Ca6PtAg (space group Amm2) | r2SCAN (remark: metallic, and in good metals electrons carry most of the heat) | B/G 2.15 | compressional wave velocity 3.52 km/s | shear sound velocity 1.89 km/s | average acoustic velocity 2.11 km/s | Debye temperature (Θ_D) 197 K | minimum lattice thermal conductivity 0.40 W m⁻¹ K⁻¹
W5Ge3 (space group I4/mcm) | r2SCAN | number of 5d electrons per tungsten atom in filled states 5.1 | band center ε_5d − E_F of occupied W states -3.43 eV | number of 4s electrons per germanium atom in filled states 1.2 | band center ε_4s − E_F of occupied Ge states -10.81 eV | number of 4p electrons per germanium atom in filled states 2.9 | band center ε_4p − E_F of occupied Ge states -5.28 eV